Relaxed structures from a DFT study of the reaction N-H* + SiH2(NEt2)2 → N-SiH2(NEt2)* + HNEt2 (first ligand exchange) on Si(100)-(2×1), with one NH2 and one H on each dimer, and every NH2 on the same side of the row

They can include metastable forms, forms that only their symmetry keeps from distorting, and reference structures, such as a clean host or a free molecule. Many lattices were held, and may come from another functional. Learned potentials proposed many of the starting structures, and made any amorphous part.

A slab (4 C, 39 H, 5 N and 57 Si atoms), relaxed in r2SCAN+rVV10 with the first 32 atoms held:
105
Lattice="10.8715 0 0 0 10.8715 0 0 0 30" pbc="T T F"
H 0.806 0.806 6.005
H 6.239 0.804 6
H 1.912 1.912 6.005
H 7.35 1.914 6
H 3.524 3.524 6.005
H 8.957 3.522 6
H 4.63 4.63 6.005
H 10.068 4.632 6
H 0.804 6.239 6
H 6.242 6.242 6.005
H 7.348 7.348 6.005
H 1.914 7.35 6
H 3.522 8.957 6
H 8.959 8.959 6.005
H 4.632 10.068 6
H 10.066 10.066 6.005
Si 0 0 6.928
Si 5.436 0 6.928
Si 2.718 2.718 6.928
Si 8.154 2.718 6.928
Si 0 5.436 6.928
Si 5.436 5.436 6.928
Si 2.718 8.154 6.928
Si 8.154 8.154 6.928
Si 4.077 1.359 8.287
Si 9.513 1.359 8.287
Si 1.359 4.077 8.287
Si 6.795 4.077 8.287
Si 4.077 6.795 8.287
Si 9.513 6.795 8.287
Si 1.359 9.513 8.287
Si 6.795 9.513 8.287
Si 8.13 0.023 9.64
Si 5.45 2.697 9.643
Si 10.849 2.743 9.644
Si 8.181 5.415 9.641
Si 2.695 5.457 9.644
Si 0.024 8.122 9.637
Si 5.414 8.176 9.643
Si 2.743 10.854 9.642
Si 1.365 1.367 10.919
Si 4.067 4.073 10.929
Si 6.8 6.795 10.916
Si 9.509 9.5 10.903
Si 6.791 1.362 11.073
Si 9.519 4.085 11.083
Si 1.356 6.788 11.083
Si 4.076 9.514 11.078
Si 5.45 5.424 12.226
Si 8.156 8.154 12.238
Si 0.017 10.843 12.201
Si 2.702 2.729 12.267
Si 8.155 2.72 12.464
Si 0.01 5.43 12.501
Si 2.722 8.145 12.47
Si 5.441 10.87 12.474
Si 9.603 1.271 13.65
Si 4.008 1.427 13.722
Si 6.736 4.148 13.729
Si 4.175 6.728 13.696
Si 9.44 6.872 13.728
Si 6.879 9.451 13.728
Si 1.295 9.579 13.716
Si 1.434 4.017 13.795
Si 2.207 0.51 14.923
Si 0.46 2.192 14.949
Si 4.936 3.22 14.933
Si 7.641 5.956 14.938
Si 10.364 8.673 14.934
Si 8.68 10.404 14.94
Si 3.275 4.969 14.976
Si 5.942 7.673 14.959
H 2.573 0.127 16.325
H 5.301 2.836 16.335
H 8.021 5.602 16.339
H 10.735 8.309 16.34
N 10.68 2.477 16.529
N 8.395 0.102 16.577
N 3.094 5.531 16.619
N 5.588 8.151 16.596
H 7.715 0.852 16.658
H 2.478 6.326 16.745
H 5.143 9.054 16.711
H 10.011 1.753 16.798
H 5.08 7.461 17.142
H 8.15 10.253 17.249
H 7.794 3.314 17.343
H 2.86 4.833 17.317
H 10.83 5.01 17.282
Si 0.142 3.619 17.774
H 1.561 3.48 18.211
C 7.536 3.48 18.394
H 6.644 4.114 18.418
H 8.871 5.139 18.685
H 7.272 2.518 18.843
H 0.819 1.199 19.08
N 9.952 3.409 19.105
C 8.694 4.153 19.127
H 9.223 1.433 19.394
C 9.905 2.162 19.864
C 0.393 1.509 20.04
H 8.413 4.325 20.177
H 1.099 2.19 20.522
H 0.295 0.614 20.657
H 9.479 2.389 20.853

A slab (4 C, 39 H, 5 N and 57 Si atoms), relaxed in r2SCAN+rVV10 with the first 32 atoms held:
105
Lattice="10.8715 0 0 0 10.8715 0 0 0 30" pbc="T T F"
H 0.806 0.806 6.006
H 6.239 0.804 6
H 1.912 1.912 6.006
H 7.35 1.914 6
H 3.524 3.524 6.006
H 8.957 3.522 6
H 4.63 4.63 6.006
H 10.068 4.632 6
H 0.804 6.239 6
H 6.242 6.242 6.006
H 7.348 7.348 6.006
H 1.914 7.35 6
H 3.522 8.957 6
H 8.959 8.959 6.006
H 4.632 10.068 6
H 10.066 10.066 6.006
Si 0 0 6.928
Si 5.436 0 6.928
Si 2.718 2.718 6.928
Si 8.154 2.718 6.928
Si 0 5.436 6.928
Si 5.436 5.436 6.928
Si 2.718 8.154 6.928
Si 8.154 8.154 6.928
Si 4.077 1.359 8.287
Si 9.513 1.359 8.287
Si 1.359 4.077 8.287
Si 6.795 4.077 8.287
Si 4.077 6.795 8.287
Si 9.513 6.795 8.287
Si 1.359 9.513 8.287
Si 6.795 9.513 8.287
Si 8.13 0.024 9.643
Si 5.456 2.697 9.642
Si 10.849 2.74 9.643
Si 8.178 5.413 9.642
Si 2.695 5.46 9.644
Si 0.024 8.128 9.64
Si 5.414 8.177 9.642
Si 2.741 10.851 9.643
Si 1.361 1.362 10.92
Si 4.075 4.078 10.92
Si 6.795 6.794 10.917
Si 9.512 9.507 10.912
Si 6.794 1.363 11.08
Si 9.515 4.077 11.081
Si 1.358 6.794 11.083
Si 4.077 9.513 11.079
Si 2.715 2.724 12.242
Si 5.441 5.432 12.235
Si 8.16 8.146 12.233
Si 0.007 10.857 12.224
Si 5.439 -0.001 12.477
Si 8.157 2.717 12.479
Si 0.008 5.425 12.483
Si 2.726 8.147 12.478
Si 9.595 1.273 13.702
Si 4.009 1.437 13.721
Si 1.445 4.01 13.745
Si 6.726 4.15 13.729
Si 4.167 6.727 13.724
Si 9.445 6.86 13.719
Si 6.882 9.444 13.715
Si 1.291 9.578 13.719
Si 2.213 0.511 14.926
Si 4.934 3.223 14.943
Si 7.645 5.951 14.941
Si 10.36 8.661 14.922
Si 0.483 2.217 14.954
Si 3.25 4.949 14.973
Si 5.951 7.677 14.964
Si 8.645 10.389 14.964
H 2.623 0.106 16.308
H 5.303 2.849 16.344
H 8.024 5.573 16.34
H 10.742 8.26 16.315
N 8.1 0.026 16.53
N 10.759 2.586 16.554
H 9.782 2.866 16.559
N 2.991 5.444 16.629
N 5.627 8.209 16.598
H 5.072 9.056 16.668
H 2.325 6.194 16.774
H 8.765 0.484 17.144
H 7.541 10.231 17.051
H 5.215 7.508 17.204
H 2.798 4.703 17.293
H 0.403 10.64 17.289
H 2.064 2.328 17.807
Si 0.603 2.382 18.103
C 0.307 10.542 18.378
H 1.711 8.898 18.452
H 10.305 9.894 18.533
H 2.439 10.488 18.744
N 0.048 0.994 18.939
C 1.557 9.87 18.931
H 0.293 3.524 18.999
H 8.275 1.512 19.6
H 8.569 10.644 19.743
H 1.48 9.705 20.009
C 8.783 0.746 20.193
C 10.283 1.018 20.249
H 10.456 1.999 20.702
H 10.767 0.287 20.911
H 8.35 0.746 21.198

A slab (4 C, 39 H, 5 N and 57 Si atoms), relaxed in r2SCAN+rVV10 with the first 32 atoms held:
105
Lattice="10.8715 0 0 0 10.8715 0 0 0 30" pbc="T T F"
H 0.806 0.806 6.005
H 6.239 0.804 6
H 1.912 1.912 6.005
H 7.35 1.914 6
H 3.524 3.524 6.005
H 8.957 3.522 6
H 4.63 4.63 6.005
H 10.068 4.632 6
H 0.804 6.239 6
H 6.242 6.242 6.005
H 7.348 7.348 6.005
H 1.914 7.35 6
H 3.522 8.957 6
H 8.959 8.959 6.005
H 4.632 10.068 6
H 10.066 10.066 6.005
Si 0 0 6.928
Si 5.436 0 6.928
Si 2.718 2.718 6.928
Si 8.154 2.718 6.928
Si 0 5.436 6.928
Si 5.436 5.436 6.928
Si 2.718 8.154 6.928
Si 8.154 8.154 6.928
Si 4.077 1.359 8.287
Si 9.513 1.359 8.287
Si 1.359 4.077 8.287
Si 6.795 4.077 8.287
Si 4.077 6.795 8.287
Si 9.513 6.795 8.287
Si 1.359 9.513 8.287
Si 6.795 9.513 8.287
Si 8.131 0.023 9.639
Si 5.448 2.7 9.645
Si 10.849 2.742 9.642
Si 8.177 5.417 9.642
Si 2.695 5.459 9.645
Si 0.026 8.12 9.638
Si 5.412 8.177 9.643
Si 2.745 10.851 9.639
Si 1.37 1.365 10.912
Si 4.064 4.077 10.933
Si 6.791 6.796 10.92
Si 9.511 9.499 10.901
Si 6.792 1.362 11.071
Si 9.517 4.084 11.078
Si 1.358 6.789 11.088
Si 4.073 9.51 11.081
Si 5.439 5.432 12.24
Si 8.155 8.153 12.235
Si 0.025 10.841 12.193
Si 2.698 2.727 12.262
Si 5.434 0.005 12.468
Si 8.157 2.719 12.46
Si 0.009 5.424 12.497
Si 2.722 8.144 12.486
Si 9.635 1.29 13.635
Si 4.003 1.429 13.718
Si 6.731 4.146 13.725
Si 4.169 6.728 13.733
Si 9.441 6.867 13.721
Si 6.863 9.449 13.72
Si 1.295 9.587 13.726
Si 1.424 4.004 13.79
Si 2.209 0.518 14.936
Si 4.934 3.219 14.93
Si 7.649 5.943 14.939
Si 10.361 8.667 14.932
Si 8.693 10.397 14.864
Si 0.474 2.193 14.996
Si 3.249 4.951 14.983
Si 5.961 7.669 14.976
H 2.628 0.132 16.319
H 5.317 2.835 16.328
H 8.028 5.567 16.338
H 10.7 8.291 16.339
H 10.737 0.111 16.512
N 8.333 0.157 16.536
H 7.556 0.817 16.541
N 10.729 2.446 16.596
N 2.997 5.452 16.635
N 5.68 8.188 16.617
H 5.075 8.994 16.729
H 10.398 3.375 16.836
H 2.455 6.297 16.774
H 8.066 10.279 17.177
H 2.68 4.744 17.287
H 5.381 7.466 17.265
Si 9.989 1.076 17.447
H 1.086 10.036 17.883
H 8.941 1.917 18.149
N 10.52 0.266 18.884
H 10.361 8.37 18.879
C 0.721 10.155 18.908
H 1.165 8.093 19.397
C 0.321 8.788 19.454
H 1.569 10.541 19.499
H 7.906 0.275 19.861
C 10.007 0.647 20.2
H 9.868 1.733 20.238
H 0.015 8.844 20.503
H 8.77 9.759 20.539
C 8.687 10.847 20.567
H 10.77 0.409 20.954
H 8.361 0.271 21.57
